* Cu<sub>4</sub>AgNa<sub>3</sub>O<sub>8</sub> in No. 12, temperature: 300: r2SCAN+U phonon thermal conductivity in the c direction at 300 K from the BTE with r2SCAN+U force constants 2.41 W m-1 K-1
* TaCuCs<sub>2</sub>Se<sub>4</sub> in No. 70, temperature: 300: HSE06 HSE06 κ<sub>ph</sub>(300 K) along the crystallographic c axis from the Peierls–Boltzmann equation 0.20 W m-1 K-1
* Sc<sub>5</sub>SiTe<sub>5</sub> in No. 12: the Boltzmann equation for a metal (on r2SCAN's electron-phonon coupling, with PBEsol's spin-orbit correction) electronic mean free path ℓ at T = 300 K from r²SCAN, with any spin–orbit coupling correction included 10.0 nm, intrinsic (phonon-limited) resistivity ρ<sub>e</sub>-ph at T = 300 K (r²SCAN plus SOC correction, if any) 38.49 micro-ohm cm, line resistivity at 8 nm linewidth and 300 K (square cross-section, r2SCAN with any spin-orbit coupling correction) 55.7 micro-ohm cm, Drude scattering time τ at 300 K 20.3 fs, r2SCAN electrical resistivity anisotropy ratio (max/min, including any SOC correction) 1.24, phonon-limited resistivity at 300 K along the most conductive direction (r2SCAN, with any spin-orbit correction) 34.52 micro-ohm cm
* SnHgAg<sub>2</sub>Te<sub>4</sub> in No. 82: r2SCAN+rVV10 shear modulus μ 13 GPa, Young's modulus E 35 GPa
* BSO<sub>4</sub>F in No. 146: HSE06 calculated VBM–CBM gap 9.05 eV
* PtOsZr<sub>2</sub>Sb<sub>2</sub> in No. 11: r²SCAN shear modulus μ 56 GPa, Young's modulus E 149 GPa
* In<sub>3</sub>Se<sub>4</sub> in No. 12: optB88-vdW formation energy -0.51 eV/atom
* HgBe5I12 in I222: r²SCAN K<sub>0</sub> 5 GPa
* GaZnCu<sub>2</sub>Ni in No. 107, (110) surface, without spin polarization: r²SCAN surface energy 1.27 J/m²
* WSrON<sub>2</sub> in No. 38: HSE06 calculated minimum direct band gap 3.03 eV
* SnHgSrBa in No. 38: r²SCAN formation energy -0.65 eV/atom
* IrPtTeSe<sub>3</sub> in No. 62: HSE06 calculated minimum direct band gap 1.15 eV
* ilmenite-type NbLiO<sub>3</sub> in No. 148: r2SCANh formation energy -2.78 eV/atom [experimental value: NbLiO3 (R3c): formation enthalpy = -1338 kJ/mol]
* RuP4 in P41212, (113) surface: r²SCAN (remark: may be polar) surface energy 1.34 J/m²
* W<sub>3</sub>O<sub>8</sub> in No. 55: r²SCAN density ρ 8.18 g/cm3, decomposition energy (negative if stable) 23 meV/atom, E<sub>coh</sub> 6.50 eV/atom, density of states at the Fermi level 0.17 per eV per atom
* B<sub>2</sub>S<sub>3</sub> in No. 44: DD-RSH-CAM calculated VBM–CBM gap 1.99 eV [experimental value: B2S3 (phase not stated): band gap = 3.7 eV]
* NbLiTeSe in No. 186, temperature: 300: Boltzmann equation in PET-MAD, on a structure that the potential relaxed and DFT didn't wave-like tunneling fraction of κ<sub>L</sub> at 300 K from the Boltzmann transport equation with a machine learning potential 0.95 %, fractional four-phonon scattering rate Γ<sub>4</sub>/Γ<sub>tot</sub> of heat-carrying phonons at 300 K from the Boltzmann transport equation (BTE) using an ML interatomic potential 8.6 %, MFP below which phonons contribute 50% of κ<sub>lat</sub> at 300 K (ML potential, BTE) 29.1 nm, κ<sub>ph</sub>(300 K) along a from Boltzmann transport with a machine-learned force field 9.14 W m-1 K-1, κ<sub>lat</sub> along the b axis at 300 K from the phonon Boltzmann equation with a machine-learned potential 9.14 W m-1 K-1, c-axis lattice thermal conductivity at 300 K from the Boltzmann transport equation with a machine-learned potential 2.25 W m-1 K-1
* MgCs<sub>2</sub>GeTe<sub>4</sub> in No. 5: r2SCAN+rVV10 formation energy -0.88 eV/atom
* SiB<sub>4</sub>P<sub>3</sub> in No. 215, spin-orbit: if heavy: r2SCAN with the coupling to phonons r2SCAN electronic specific heat coefficient γ, including any spin-orbit correction 7.86 mJ/(mol K²)
* Nb<sub>2</sub>GaScO<sub>8</sub> in No. 3: r²SCAN net magnetization 0.00 μB/atom
* Ir<sub>3</sub>Y<sub>2</sub>Ge<sub>5</sub> in No. 99: r²SCAN density ρ 10.19 g/cm3, decomposition energy (negative if stable) 122 meV/atom, E<sub>coh</sub> 5.56 eV/atom, density of states at the Fermi level 0.38 per eV per atom
* Fe3Al4Ti9N16 in P3m1: r²SCAN formation energy -1.50 eV/atom
* RuZr<sub>6</sub>Si<sub>2</sub> in No. 189, (10-10) surface: r²SCAN work function Φ 3.47 eV
* brookite TiO<sub>2</sub>: HSE06 (remark: with a line 94% as strong at 243 cm⁻¹) HSE06 frequency of the most intense IR mode 218 cm⁻¹